Cs6AgAu3I2 in C2 was studied in PBEsol (remark: doubtful), where its CBM effective mass equals 0.82 mₑ.
Zn2Cd3STe4 in Cm was studied in r²SCAN, where its CBM effective mass equals 0.11 mₑ.
Within SCAN+rVV10, KAuCdS2 in P2/c is found to have a CBM effective mass of 0.42 mₑ.
Within HISS, Cd4HgS4Te in Cm is found to have a CBM effective mass of 0.14 mₑ.